Computed values

1. adsorbate-free W(100), one impact of a neutral 15 eV He atom, incidence: normal, impact parameters: 1.16 Å and 1.63 Å (two first-layer W atoms), slab temperature: 0 K, depth origin: topmost host atom, positive downward: r2SCAN molecular dynamics (remark: one trajectory, not a mean) projectile KE after 18.7 fs 5.30 eV, projectile KE after 23.7 fs 2.83 eV, projectile KE after 26.7 fs 0.92 eV, projectile KE after 30.2 fs 3.09 eV, projectile KE after 43 fs 6.44 eV, projectile KE after 52.6 fs 9.44 eV